r2SCAN gives W on Hf's site next to a vacancy of Hf in HfO2 [Pca21] (in the lowest form on its migration path) (remark: a rival form or path lies close; not checked against measurements) a minimum principal component of the elastic dipole tensor, charge state -2, Fermi level at the valence band maximum (positive for expansion) of 3.9 eV, an intermediate principal value of the elastic dipole tensor (positive = expansive) for charge state -2, Fermi level at the VBM of 8.1 eV and a maximum eigenvalue of the elastic dipole tensor P<sub>ij</sub> for q = -2 and E<sub>F</sub> = E<sub>VBM</sub> (positive = expansive) of 11.5 eV. DD-r²SCAN predicts that the H–F complex (H<sub>i</sub>–F<sub>i</sub>) in α-quartz silicon dioxide [P3<sub>2</sub>21, no. 154] (in its lowest form at each charge) (remark: not checked against measurements) has a lowest principal value of the force dipole tensor at defect charge q = 0 (positive when it dilates the crystal) of 2.6 eV, a P<sub>2</sub> (q = 0), elastic dipole tensor eigenvalue with P<sub>1</sub> ≤ P<sub>2</sub> ≤ P<sub>3</sub> (positive for expansion) of 8.0 eV and a maximum eigenvalue of the elastic dipole tensor P<sub>ij</sub> for q = 0 (positive = expansive) of 10.5 eV. HSE06 predicts that Ti on Hf's site in HfZrO4 [Pc] (an ordered alloy, in its lowest form at each charge) (remark: not checked against measurements) has a lowest principal value of the force dipole tensor at defect charge q = 0 (positive when it dilates the crystal) of -7.5 eV, a P<sub>2</sub> (q = 0), elastic dipole tensor eigenvalue with P<sub>1</sub> ≤ P<sub>2</sub> ≤ P<sub>3</sub> (positive for expansion) of -5.3 eV and a maximum eigenvalue of the elastic dipole tensor P<sub>ij</sub> for q = 0 (positive = expansive) of -1.7 eV. DD-r²SCAN predicts that the O–Mg complex (O<sub>N</sub>–Mg<sub>Al</sub>) in 2H-aluminum nitride (in its lowest form at each charge) (remark: not checked against measurements) has a lowest principal value of the force dipole tensor at defect charge q = 0 (positive when it dilates the crystal) of 2.7 eV, a P<sub>2</sub> (q = 0), elastic dipole tensor eigenvalue with P<sub>1</sub> ≤ P<sub>2</sub> ≤ P<sub>3</sub> (positive for expansion) of 4.5 eV and a maximum eigenvalue of the elastic dipole tensor P<sub>ij</sub> for q = 0 (positive = expansive) of 5.4 eV. DD-r²SCAN gives C on Al's site next to C on Al's site in α-Al2O3 [R-3c] (in its lowest form at each charge) (remark: not checked against measurements) a minimum principal component of the elastic dipole tensor, charge state +2, Fermi level at the valence band maximum (positive for expansion) of -13.9 eV, an intermediate principal value of the elastic dipole tensor (positive = expansive) for charge state +2, Fermi level at the VBM of -6.4 eV and a maximum eigenvalue of the elastic dipole tensor P<sub>ij</sub> for q = +2 and E<sub>F</sub> = E<sub>VBM</sub> (positive = expansive) of 29.2 eV. DD-r²SCAN gives Li on Zn's site next to Zn on Ga's site in InGaZnO4 [P2/m] (with its cations ordered, in its lowest form at each charge) (remark: the supercell may bias an open shell's anisotropy; not checked against measurements) a minimum principal component of the elastic dipole tensor, charge state +1, Fermi level at the valence band maximum (positive for expansion) of 4.9 eV, an intermediate principal value of the elastic dipole tensor (positive = expansive) for charge state +1, Fermi level at the VBM of 5.3 eV and a maximum eigenvalue of the elastic dipole tensor P<sub>ij</sub> for q = +1 and E<sub>F</sub> = E<sub>VBM</sub> (positive = expansive) of 10.7 eV. r2SCAN gives Si-site Pt in 4H-silicon carbide [P6<sub>3</sub>mc, no. 186] (in its lowest form at each charge) (remark: the spin is unsure; not checked against measurements) a lowest principal value of the force dipole tensor at defect charge q = 0 (positive when it dilates the crystal) of 4.7 eV, a P<sub>2</sub> (q = 0), elastic dipole tensor eigenvalue with P<sub>1</sub> ≤ P<sub>2</sub> ≤ P<sub>3</sub> (positive for expansion) of 12.3 eV and a maximum eigenvalue of the elastic dipole tensor P<sub>ij</sub> for q = 0 (positive = expansive) of 12.7 eV. r2SCAN gives Zn-site Mn in wurtzite zinc(II) oxide (in its lowest form at each charge) (remark: not checked against measurements) a minimum principal component of the elastic dipole tensor, charge state +1, Fermi level at the valence band maximum (positive for expansion) of -0.7 eV, an intermediate principal value of the elastic dipole tensor (positive = expansive) for charge state +1, Fermi level at the VBM of 2.6 eV and a maximum eigenvalue of the elastic dipole tensor P<sub>ij</sub> for q = +1 and E<sub>F</sub> = E<sub>VBM</sub> (positive = expansive) of 4.7 eV. HSE06 predicts that the vacancy–O complex (Va<sub>N</sub>–O<sub>N</sub>) in sinoite (disilicon dinitride oxide) (in its lowest form at each charge) (remark: not checked against measurements) has a lowest principal value of the force dipole tensor at defect charge q = 0 (positive when it dilates the crystal) of -20.5 eV, a P<sub>2</sub> (q = 0), elastic dipole tensor eigenvalue with P<sub>1</sub> ≤ P<sub>2</sub> ≤ P<sub>3</sub> (positive for expansion) of 0.6 eV and a maximum eigenvalue of the elastic dipole tensor P<sub>ij</sub> for q = 0 (positive = expansive) of 12.7 eV. r2SCAN predicts that C on Si's site next to interstitial Cr in diamond cubic Si [Fd-3m] (in its lowest form at each charge) (remark: the pair may not be bound) has a minimum principal component of the elastic dipole tensor, charge state +1, Fermi level at the valence band maximum (positive for expansion) of -11.7 eV, an intermediate principal value of the elastic dipole tensor (positive = expansive) for charge state +1, Fermi level at the VBM of -9.1 eV and a maximum eigenvalue of the elastic dipole tensor P<sub>ij</sub> for q = +1 and E<sub>F</sub> = E<sub>VBM</sub> (positive = expansive) of -7.0 eV. DD-r²SCAN gives Zn on B's site in BN [F-43m] (in its lowest form at each charge) (remark: not checked against measurements) a minimum principal component of the elastic dipole tensor, charge state +1, Fermi level at the valence band maximum (positive for expansion) of 21.2 eV, an intermediate principal value of the elastic dipole tensor (positive = expansive) for charge state +1, Fermi level at the VBM of 21.2 eV and a maximum eigenvalue of the elastic dipole tensor P<sub>ij</sub> for q = +1 and E<sub>F</sub> = E<sub>VBM</sub> (positive = expansive) of 30.2 eV. DD-r²SCAN predicts that the vacancy–Si complex (Va<sub>Ge</sub>–Si<sub>Ge</sub>) in rutile germania [P4<sub>2</sub>/mnm, no. 136] (in its lowest form at each charge) (remark: the supercell may bias an open shell's anisotropy; not checked against measurements) has a minimum principal component of the elastic dipole tensor, charge state -3, Fermi level at the valence band maximum (positive for expansion) of -4.3 eV, an intermediate principal value of the elastic dipole tensor (positive = expansive) for charge state -3, Fermi level at the VBM of 7.9 eV and a maximum eigenvalue of the elastic dipole tensor P<sub>ij</sub> for q = -3 and E<sub>F</sub> = E<sub>VBM</sub> (positive = expansive) of 9.2 eV. PBEsol gives Ge on Ga's site next to a vacancy of Ga in β-Ga2O3 [C2/m] (in the lowest form on its migration path) (remark: not checked against measurements) a minimum principal component of the elastic dipole tensor, charge state -2, Fermi level at the valence band maximum (positive for expansion) of -12.0 eV, an intermediate principal value of the elastic dipole tensor (positive = expansive) for charge state -2, Fermi level at the VBM of 3.3 eV and a maximum eigenvalue of the elastic dipole tensor P<sub>ij</sub> for q = -2 and E<sub>F</sub> = E<sub>VBM</sub> (positive = expansive) of 7.3 eV. r2SCAN predicts that a Ta interstitial in wurtzite gallium(III) nitride [P6<sub>3</sub>mc, no. 186] (in its lowest form at each charge) (remark: the same atoms are lower as another defect; not checked against measurements) has a minimum principal component of the elastic dipole tensor, charge state +3, Fermi level at the valence band maximum (positive for expansion) of 21.7 eV, an intermediate principal value of the elastic dipole tensor (positive = expansive) for charge state +3, Fermi level at the VBM of 32.9 eV and a maximum eigenvalue of the elastic dipole tensor P<sub>ij</sub> for q = +3 and E<sub>F</sub> = E<sub>VBM</sub> (positive = expansive) of 33.5 eV. DD-r²SCAN predicts that Ti on In's site next to a vacancy of In in bixbyite In2O3 [Ia-3] (in its lowest form at each charge) (remark: not checked against measurements) has a minimum principal component of the elastic dipole tensor, charge state -2, Fermi level at the valence band maximum (positive for expansion) of -5.8 eV, an intermediate principal value of the elastic dipole tensor (positive = expansive) for charge state -2, Fermi level at the VBM of -1.5 eV and a maximum eigenvalue of the elastic dipole tensor P<sub>ij</sub> for q = -2 and E<sub>F</sub> = E<sub>VBM</sub> (positive = expansive) of 2.5 eV. r2SCAN gives Zr-site Tc in monoclinic zirconium dioxide [P2<sub>1</sub>/c, no. 14] (in its lowest form at each charge) (remark: the supercell may bias an open shell's anisotropy; not checked against measurements) a minimum principal component of the elastic dipole tensor, charge state -1, Fermi level at the valence band maximum (positive for expansion) of -5.9 eV, an intermediate principal value of the elastic dipole tensor (positive = expansive) for charge state -1, Fermi level at the VBM of 0.6 eV and a maximum eigenvalue of the elastic dipole tensor P<sub>ij</sub> for q = -1 and E<sub>F</sub> = E<sub>VBM</sub> (positive = expansive) of 4.6 eV. HSE06 predicts that interstitial Ta in β-Si3N4 [P63/m] (in its lowest form at each charge) (remark: the supercell may bias an open shell's anisotropy; not checked against measurements) has a minimum principal component of the elastic dipole tensor, charge state +1, Fermi level at the valence band maximum (positive for expansion) of 0.4 eV, an intermediate principal value of the elastic dipole tensor (positive = expansive) for charge state +1, Fermi level at the VBM of 7.1 eV and a maximum eigenvalue of the elastic dipole tensor P<sub>ij</sub> for q = +1 and E<sub>F</sub> = E<sub>VBM</sub> (positive = expansive) of 10.7 eV. r2SCAN gives Mo-site Fe in C11b molybdenum disilicide (remark: not checked against measurements) a lowest eigenvalue of the elastic dipole tensor (positive for lattice expansion) of -6.0 eV, a P<sub>2</sub>, elastic dipole tensor eigenvalue with P<sub>1</sub> ≤ P<sub>2</sub> ≤ P<sub>3</sub> (positive for expansion) of -4.3 eV and a maximum eigenvalue of the elastic dipole tensor P<sub>ij</sub> (positive = expansive) of -4.3 eV. PBEsol gives Cu on Ca's site next to a vacancy of Ca in CaF2 [Fm-3m] (in the lowest form on its migration path) (remark: a rival form or path lies close; the supercell may bias an open shell's anisotropy; not checked against measurements) a minimum principal component of the elastic dipole tensor, charge state -2, Fermi level at the valence band maximum (positive for expansion) of 4.4 eV, an intermediate principal value of the elastic dipole tensor (positive = expansive) for charge state -2, Fermi level at the VBM of 4.8 eV and a maximum eigenvalue of the elastic dipole tensor P<sub>ij</sub> for q = -2 and E<sub>F</sub> = E<sub>VBM</sub> (positive = expansive) of 11.7 eV. DD-r²SCAN predicts that the H–O complex (H<sub>i</sub>–O<sub>P</sub>) in zincblende indium(III) phosphide [F-43m, no. 216] (in its lowest form at each charge) has a minimum principal component of the elastic dipole tensor, charge state +2, Fermi level at the valence band maximum (positive for expansion) of 2.0 eV, an intermediate principal value of the elastic dipole tensor (positive = expansive) for charge state +2, Fermi level at the VBM of 5.9 eV and a maximum eigenvalue of the elastic dipole tensor P<sub>ij</sub> for q = +2 and E<sub>F</sub> = E<sub>VBM</sub> (positive = expansive) of 7.4 eV. DD-r²SCAN predicts that the vacancy–vacancy complex (Va<sub>Mg</sub>–Va<sub>Mg</sub>) in MgO (magnesia) [Fm-3m, no. 225] (in its lowest form at each charge) (remark: the supercell may bias an open shell's anisotropy; not checked against measurements) has a minimum principal component of the elastic dipole tensor, charge state -2, Fermi level at the valence band maximum (positive for expansion) of 3.4 eV, an intermediate principal value of the elastic dipole tensor (positive = expansive) for charge state -2, Fermi level at the VBM of 8.6 eV and a maximum eigenvalue of the elastic dipole tensor P<sub>ij</sub> for q = -2 and E<sub>F</sub> = E<sub>VBM</sub> (positive = expansive) of 11.2 eV. r2SCAN predicts that Si-site Pt in zincblende SiGe [F-43m, no. 216] (an ordered alloy, in its lowest form at each charge) (remark: the same atoms are lower as another defect; the spin is unsure; not checked against measurements) has a lowest principal value of the force dipole tensor at defect charge q = 0 (positive when it dilates the crystal) of -3.7 eV, a P<sub>2</sub> (q = 0), elastic dipole tensor eigenvalue with P<sub>1</sub> ≤ P<sub>2</sub> ≤ P<sub>3</sub> (positive for expansion) of -3.7 eV and a maximum eigenvalue of the elastic dipole tensor P<sub>ij</sub> for q = 0 (positive = expansive) of 9.0 eV. RPBE gives the vacancy–Pt complex (Va<sub>Co</sub>–Pt<sub>Co</sub>) in CaF2-type cobalt disilicide (in the lowest form on its migration path) (remark: a rival form or path lies close; not checked against measurements) a lowest eigenvalue of the elastic dipole tensor (positive for lattice expansion) of 3.6 eV, a P<sub>2</sub>, elastic dipole tensor eigenvalue with P<sub>1</sub> ≤ P<sub>2</sub> ≤ P<sub>3</sub> (positive for expansion) of 4.4 eV and a maximum eigenvalue of the elastic dipole tensor P<sub>ij</sub> (positive = expansive) of 4.4 eV. r2SCAN predicts that the C–C complex (C<sub>i</sub>–C<sub>i</sub>) in cubic diamond (carbon) (in its lowest form at each charge) has a minimum principal component of the elastic dipole tensor, charge state +1, Fermi level at the valence band maximum (positive for expansion) of 18.7 eV, an intermediate principal value of the elastic dipole tensor (positive = expansive) for charge state +1, Fermi level at the VBM of 22.7 eV and a maximum eigenvalue of the elastic dipole tensor P<sub>ij</sub> for q = +1 and E<sub>F</sub> = E<sub>VBM</sub> (positive = expansive) of 121.5 eV. HSE06 gives a substitutional Mg dopant in germanium-I (in its lowest form at each charge) a minimum principal component of the elastic dipole tensor, charge state -1, Fermi level at the valence band maximum (positive for expansion) of 0.7 eV, an intermediate principal value of the elastic dipole tensor (positive = expansive) for charge state -1, Fermi level at the VBM of 7.3 eV and a maximum eigenvalue of the elastic dipole tensor P<sub>ij</sub> for q = -1 and E<sub>F</sub> = E<sub>VBM</sub> (positive = expansive) of 7.3 eV. r2SCAN gives Si on In's site in CuAu-I ordered InGaAs2 [P-4m2] (an ordered alloy, in its lowest form at each charge) (remark: not checked against measurements) a minimum principal component of the elastic dipole tensor, charge state +1, Fermi level at the valence band maximum (positive for expansion) of -8.0 eV, an intermediate principal value of the elastic dipole tensor (positive = expansive) for charge state +1, Fermi level at the VBM of -3.9 eV and a maximum eigenvalue of the elastic dipole tensor P<sub>ij</sub> for q = +1 and E<sub>F</sub> = E<sub>VBM</sub> (positive = expansive) of -3.9 eV. DD-r²SCAN gives a vacant Be site in bromellite (beryllia) (in its lowest form at each charge) (remark: not checked against measurements) a lowest principal value of the force dipole tensor at defect charge q = 0 (positive when it dilates the crystal) of 2.7 eV, a P<sub>2</sub> (q = 0), elastic dipole tensor eigenvalue with P<sub>1</sub> ≤ P<sub>2</sub> ≤ P<sub>3</sub> (positive for expansion) of 3.6 eV and a maximum eigenvalue of the elastic dipole tensor P<sub>ij</sub> for q = 0 (positive = expansive) of 7.6 eV.